DFT results

crystal  symmetry  method  result
CdO6Sn3Zn2  Cm  DFT (PBEsol)  average bond length from Cd to its 4 closest atoms 2.265 Å; average bond length from Zn to its 4 closest atoms 2.097 Å
Cd4HgSTe4  Imm2  DFT (PBEsol)  average bond length from Cd to its 4 closest atoms 2.769 Å
Cd4S2SeTe  Pm  DFT (PBEsol)  average bond length from Cd to its 4 closest atoms 2.629 Å
Cd3HgSeTe3  Cm  r2SCAN meta-GGA  average bond length from Cd to its 4 closest atoms 2.796 Å; average bond length from Hg to its 4 closest atoms 2.812 Å
CdO2Sn  Cm  DFT (PBEsol)  average bond length from Cd to its 4 closest atoms 2.292 Å
CdO3Zn2  Cm  DFT (PBE)  average bond length from Cd to its 4 closest atoms 2.187 Å
Cd5MgSeTe5  Cm  DFT (PBE)  average bond length from Cd to its 4 closest atoms 2.838 Å; average bond length from Mg to its 4 closest atoms 2.779 Å
Zn3CdS2SeTe  Cm  r2SCAN meta-GGA  average bond length from Cd to its 4 closest atoms 2.614 Å; average bond length from Zn to its 4 closest atoms 2.465 Å
Zn7CdS4Se3Te  Pm  DFT (PBE)  average bond length from Cd to its 4 closest atoms 2.551 Å; average bond length from Zn to its 4 closest atoms 2.464 Å
Cd3HgPb2Se2Te4  Cm  r2SCAN meta-GGA  average bond length from Cd to its 4 closest atoms 2.810 Å; average bond length from Hg to its 4 closest atoms 2.859 Å
CdHg2Mg2S2Te3  Cm  DFT-LDA  average bond length from Cd to its 4 closest atoms 2.692 Å; average bond length from Mg to its 4 closest atoms 2.633 Å
Cd2S4TeZn3  Imm2  DFT (PBEsol)  average bond length from Cd to its 4 closest atoms 2.575 Å